First-principles data

With r²SCAN, we obtain for monoclinic Sr2LaBiO6 (P2_1/c, No. 14) a single-axis rms displacement u_rms (Sr, 0 K) of 0.043 Å, a single-axis rms displacement u_rms (La, 0 K) of 0.033 Å, a single-axis rms displacement u_rms (Bi, 0 K) of 0.027 Å and a single-axis rms displacement u_rms (O, 0 K) of 0.063 Å. With r²SCAN, we obtain for CuAu2F8 (P21/c) a single-axis rms displacement u_rms (Cu, 0 K) of 0.045 Å, a single-axis rms displacement u_rms (Au, 0 K) of 0.035 Å and a single-axis rms displacement u_rms (F, 0 K) of 0.067 Å. Calculations on orthorhombic BaGdCuSe3 (Cmcm, No. 63) with r2SCAN+rVV10 yield a single-axis rms displacement u_rms (Ba, 0 K) of 0.041 Å, a single-axis rms displacement u_rms (Gd, 0 K) of 0.035 Å, a single-axis rms displacement u_rms (Cu, 0 K) of 0.053 Å and a single-axis rms displacement u_rms (Se, 0 K) of 0.042 Å. Calculations on tetragonal PtSO4 (P4_2/m, No. 84) with r²SCAN yield a single-axis rms displacement u_rms (Pt, 0 K) of 0.031 Å, a single-axis rms displacement u_rms (S, 0 K) of 0.040 Å and a single-axis rms displacement u_rms (O, 0 K) of 0.056 Å. Calculations on full-Heusler Co2FeAl with r²SCAN yield a single-axis rms displacement u_rms (Co, 0 K) of 0.037 Å, a single-axis rms displacement u_rms (Fe, 0 K) of 0.037 Å and a single-axis rms displacement u_rms (Al, 0 K) of 0.046 Å. With r²SCAN, we obtain for LaPdP (P63/mmc) a single-axis rms displacement u_rms (La, 0 K) of 0.036 Å, a single-axis rms displacement u_rms (Pd, 0 K) of 0.040 Å and a single-axis rms displacement u_rms (P, 0 K) of 0.052 Å. With r²SCAN, we obtain for monoclinic Cu2CdSnSeS3 (Cm, No. 8) a single-axis rms displacement u_rms (Cu, 0 K) of 0.055 Å, a single-axis rms displacement u_rms (Cd, 0 K) of 0.046 Å, a single-axis rms displacement u_rms (Sn, 0 K) of 0.039 Å, a single-axis rms displacement u_rms (Se, 0 K) of 0.043 Å and a single-axis rms displacement u_rms (S, 0 K) of 0.052 Å. Calculations on cubic PtIn8O8 (Fm-3m, No. 225) with r²SCAN yield a single-axis rms displacement u_rms (Pt, 0 K) of 0.028 Å, a single-axis rms displacement u_rms (In, 0 K) of 0.035 Å and a single-axis rms displacement u_rms (O, 0 K) of 0.055 Å. Calculations on Sr2BN2Br (R-3m) with r²SCAN yield a single-axis rms displacement u_rms (Sr, 0 K) of 0.044 Å, a single-axis rms displacement u_rms (B, 0 K) of 0.062 Å, a single-axis rms displacement u_rms (N, 0 K) of 0.064 Å and a single-axis rms displacement u_rms (Br, 0 K) of 0.050 Å. Calculations on cubic TaW (Fd-3m, No. 227) with r²SCAN yield a single-axis rms displacement u_rms (Ta, 0 K) of 0.026 Å and a single-axis rms displacement u_rms (W, 0 K) of 0.026 Å. Calculations on tetragonal FeAl2O4 (I4_1/amd, No. 141) with r2SCAN+U yield a single-axis rms displacement u_rms (Fe, 0 K) of 0.042 Å, a single-axis rms displacement u_rms (Al, 0 K) of 0.043 Å and a single-axis rms displacement u_rms (O, 0 K) of 0.050 Å. Calculations on hexagonal La3AlVSe7 (P6_3, No. 173) with r2SCAN+rVV10 yield a single-axis rms displacement u_rms (La, 0 K) of 0.038 Å, a single-axis rms displacement u_rms (Al, 0 K) of 0.051 Å, a single-axis rms displacement u_rms (V, 0 K) of 0.045 Å and a single-axis rms displacement u_rms (Se, 0 K) of 0.043 Å. With r²SCAN, we obtain for MgPtAsO6 (P-31c) a single-axis rms displacement u_rms (Mg, 0 K) of 0.053 Å, a single-axis rms displacement u_rms (Pt, 0 K) of 0.025 Å, a single-axis rms displacement u_rms (As, 0 K) of 0.033 Å and a single-axis rms displacement u_rms (O, 0 K) of 0.051 Å. With r2SCAN+rVV10, we obtain for tetragonal MgMnGa4Se8 (P-4, No. 81) a single-axis rms displacement u_rms (Mg, 0 K) of 0.060 Å, a single-axis rms displacement u_rms (Mn, 0 K) of 0.051 Å, a single-axis rms displacement u_rms (Ga, 0 K) of 0.045 Å and a single-axis rms displacement u_rms (Se, 0 K) of 0.045 Å. With r²SCAN, we obtain for Ni21InB20 (Pm-3m) a single-axis rms displacement u_rms (Ni, 0 K) of 0.041 Å, a single-axis rms displacement u_rms (In, 0 K) of 0.044 Å and a single-axis rms displacement u_rms (B, 0 K) of 0.055 Å. With r2SCAN+rVV10, we obtain for monoclinic Mg(HSeO3)2·4H2O (C2/c, No. 15) a single-axis rms displacement u_rms (Mg, 0 K) of 0.055 Å, a single-axis rms displacement u_rms (H, 0 K) of 0.136 Å, a single-axis rms displacement u_rms (Se, 0 K) of 0.046 Å and a single-axis rms displacement u_rms (O, 0 K) of 0.073 Å. Calculations on orthorhombic BaTm2ZnO5 (Pnma, No. 62) with r²SCAN yield a single-axis rms displacement u_rms (Ba, 0 K) of 0.036 Å, a single-axis rms displacement u_rms (Tm, 0 K) of 0.029 Å, a single-axis rms displacement u_rms (Zn, 0 K) of 0.039 Å and a single-axis rms displacement u_rms (O, 0 K) of 0.057 Å. With r2SCAN+U, we obtain for trigonal GdCrTeO6 (P-31c, No. 163) a single-axis rms displacement u_rms (Gd, 0 K) of 0.032 Å, a single-axis rms displacement u_rms (Cr, 0 K) of 0.036 Å, a single-axis rms displacement u_rms (Te, 0 K) of 0.028 Å and a single-axis rms displacement u_rms (O, 0 K) of 0.054 Å. With r²SCAN, we obtain for rhombohedral Sr3ZnPtO6 (R-3c, No. 167) a single-axis rms displacement u_rms (Sr, 0 K) of 0.038 Å, a single-axis rms displacement u_rms (Zn, 0 K) of 0.044 Å, a single-axis rms displacement u_rms (Pt, 0 K) of 0.025 Å and a single-axis rms displacement u_rms (O, 0 K) of 0.059 Å. Calculations on orthorhombic Ca2Al2O5 (Fmmm, No. 69) with r²SCAN yield a single-axis rms displacement u_rms (Ca, 0 K) of 0.046 Å, a single-axis rms displacement u_rms (Al, 0 K) of 0.045 Å and a single-axis rms displacement u_rms (O, 0 K) of 0.054 Å. Calculations on Cu2CdSiS4 (Pmn21) with r²SCAN yield a single-axis rms displacement u_rms (Cu, 0 K) of 0.053 Å, a single-axis rms displacement u_rms (Cd, 0 K) of 0.045 Å, a single-axis rms displacement u_rms (Si, 0 K) of 0.047 Å and a single-axis rms displacement u_rms (S, 0 K) of 0.050 Å. With r²SCAN, we obtain for cubic Ti4ON3 (Pm-3m, No. 221) a single-axis rms displacement u_rms (Ti, 0 K) of 0.042 Å, a single-axis rms displacement u_rms (O, 0 K) of 0.052 Å and a single-axis rms displacement u_rms (N, 0 K) of 0.050 Å. With r²SCAN, we obtain for hexagonal WAl5 (P6_322, No. 182) a single-axis rms displacement u_rms (W, 0 K) of 0.027 Å and a single-axis rms displacement u_rms (Al, 0 K) of 0.050 Å. With r2SCAN+U, we obtain for triclinic Sr6MnIn(BO3)6 (P-1, No. 2) a single-axis rms displacement u_rms (Sr, 0 K) of 0.040 Å, a single-axis rms displacement u_rms (Mn, 0 K) of 0.038 Å, a single-axis rms displacement u_rms (In, 0 K) of 0.033 Å, a single-axis rms displacement u_rms (B, 0 K) of 0.052 Å and a single-axis rms displacement u_rms (O, 0 K) of 0.058 Å. Calculations on cubic Sc3TlB (Pm-3m, No. 221) with r²SCAN yield a single-axis rms displacement u_rms (Sc, 0 K) of 0.051 Å, a single-axis rms displacement u_rms (Tl, 0 K) of 0.037 Å and a single-axis rms displacement u_rms (B, 0 K) of 0.060 Å. Calculations on perovskite YGaO3 with r²SCAN yield a single-axis rms displacement u_rms (Y, 0 K) of 0.035 Å, a single-axis rms displacement u_rms (Ga, 0 K) of 0.035 Å and a single-axis rms displacement u_rms (O, 0 K) of 0.053 Å. With r²SCAN, we obtain for cubic In3(PO4)2 (I-43d, No. 220) a single-axis rms displacement u_rms (In, 0 K) of 0.045 Å, a single-axis rms displacement u_rms (P, 0 K) of 0.042 Å and a single-axis rms displacement u_rms (O, 0 K) of 0.063 Å. With r²SCAN, we obtain for hexagonal SrZnOTe (P6_3mc, No. 186) a single-axis rms displacement u_rms (Sr, 0 K) of 0.043 Å, a single-axis rms displacement u_rms (Zn, 0 K) of 0.048 Å, a single-axis rms displacement u_rms (O, 0 K) of 0.061 Å and a single-axis rms displacement u_rms (Te, 0 K) of 0.039 Å. Calculations on tetragonal Ca2Sb (I4/mmm, No. 139) with r2SCAN+rVV10 yield a single-axis rms displacement u_rms (Ca, 0 K) of 0.056 Å and a single-axis rms displacement u_rms (Sb, 0 K) of 0.040 Å. Calculations on tetragonal CsRb2SiF7 (P4/mbm, No. 127) with r²SCAN yield a single-axis rms displacement u_rms (Cs, 0 K) of 0.048 Å, a single-axis rms displacement u_rms (Rb, 0 K) of 0.052 Å, a single-axis rms displacement u_rms (Si, 0 K) of 0.047 Å and a single-axis rms displacement u_rms (F, 0 K) of 0.071 Å. With r²SCAN, we obtain for trigonal PdZrF6 (P-31c, No. 163) a single-axis rms displacement u_rms (Pd, 0 K) of 0.039 Å, a single-axis rms displacement u_rms (Zr, 0 K) of 0.038 Å and a single-axis rms displacement u_rms (F, 0 K) of 0.069 Å. With r2SCAN+rVV10, we obtain for orthorhombic Ca5As4 (Cmce, No. 64) a single-axis rms displacement u_rms (Ca, 0 K) of 0.053 Å and a single-axis rms displacement u_rms (As, 0 K) of 0.044 Å.